First-principles data

single O atom adsorbed on Au(100) / r²SCAN+rVV10 / nearest-neighbor Au distance at the saddle point of the minimum-barrier hop 2.05 Å / height above the topmost atom of the clean surface at the saddle point of the lowest-barrier hop 1.16 Å / net atomic charge from Bader analysis at the saddle of the easiest hop -0.80 e / size of the adatom's Hirshfeld spin moment at the activated state of the easiest hop 0.00 μ_B